Calculated properties

AlN (aluminum nitride) in P6₃mc, ordered alloy with Sb substituting for 1 of 8 N atoms, wurtzite, charge-neutral Al₈N₇Sb supercell, space group P3m1, (101̄0)[1̄21̄0] shear, other stress components relaxed by r²SCAN → interatomic distance of the most elongated Al-N neighbor pair at 0% applied shear strain 1.996 Å, interatomic distance of the most elongated Al-N neighbor pair at 1.4% applied shear strain 2.003 Å, interatomic distance of the most elongated Al-N neighbor pair at 3.5% applied shear strain 2.014 Å, interatomic distance of the most elongated Al-N neighbor pair at 7% applied shear strain 2.037 Å, interatomic distance of the most elongated Al-N neighbor pair at 10.5% applied shear strain 2.068 Å, interatomic distance of the most elongated Al-N neighbor pair at 14% applied shear strain 2.116 Å